{"compound": "Au2 Ge3 Mg2 Si1 Sr2", "space_group": "No. 5", "method": "DFT (r2SCAN)", "ρ [g/cc]": 6.704, "avg. NN distance rNN [Å]": 2.695, "a-axis lattice constant [Å]": 6.191, "cell parameter along the b axis [Å]": 11.16, "cell parameter along the c axis [Å]": 6.195, "angle β between the conventional lattice vectors a and c [°]": 90.39}